First-principles data

Formula, Space group, Case, Method, Remark, Result, experimental value
W2S3Se, Imm2, "neutral O interstitial, 24-atom supercell, referenced to the pure elements", DFT (PBEsol), doubtful: it includes the strain energy of another functional's geometry, defect formation enthalpy ΔHf -0.03 eV, -
Sr2Au3, Cmcm, -, DFT (PBEsol), -, formation energy from the elements -0.69 eV atom⁻¹, -
Y2AgNi3Ge4, C222, "La substituting for Y, 1 in 6", hybrid DFT (HSE06), -, substitutional energy -0.01 eV, -
VCr8, I4/mmm, "(110) surface plane, d_slab = 12.0 Å", HSE12s, -, DOS within ~0.2 eV of EF 0.574 states/eV per atom, -
Ca2AsH, Cmcm, "neutral As vacancy, 32-atom cell, from the pure elements", hybrid DFT (HSE06), doubtful: it includes the strain energy of another functional's geometry, defect formation enthalpy ΔHf 4.28 eV, -
Sr3Al2SnO9, P-3m1, -, r2SCAN-L, -, DOS within ~0.4 eV of EF 0.585 states/eV per atom, -
TiTa2NbC3, R3m, "neutral Ti-on-Ta antisite (site 1 of 2), 28-atom supercell, referenced to the pure elements", PET-OMat-S (machine-learned potential), -, defect formation enthalpy ΔHf -0.56 eV, -
MgHgZn2Te2Se2, P1, -, DFT (PBEsol), -, incompressibility 49 GPa, -
Ga4PBi2Sb, P-42m, -, DFT (r2SCAN), -, polycrystalline shear wave velocity 2.254 km/s; θD from elastic constants 245.6 K, -
Ir7Zn, Fm-3m, "neutral Ir-on-Zn antisite, 32-atom host supercell", SCAN+rVV10, doubtful, DOS within ~0.4 eV of EF 0.800 states/eV per atom, -
Ga4AsSb3, P-4m2, "Al dopant on a Ga site (next to 2 As and 2 Sb), 1 out of 16", DFT (r2SCAN), -, substitutional energy -0.19 eV, -
PtSSe, C2/m, -, DFT (LDA), doubtful: the gap is so narrow that the bands may be crossed or inverted, theoretical band gap Eg 0.10 eV, -
Ba2Mg6Ge3, P-62m, -, LAK, -, formation energy from the elements -0.31 eV atom⁻¹, -
MgAuZn2, I4/mmm, "(100) surface plane, d_slab = 6.0 Å", HISS+SOC, doubtful: it includes the strain energy of another functional's geometry, surface energy 1.12 J/m2, -
Ti2NbAl9, Immm, "(001) surface plane, d_slab = 11.5 Å", r2SCAN+rVV10+SOC, doubtful: it includes the strain energy of another functional's geometry, surface energy 2.15 J/m2, -
ilmenite-type LN, R-3, -, optB88-vdW, -, theoretical band gap Eg 3.77 eV, LiNbO3 (R3c): band gap = 4.0 eV (approximate value)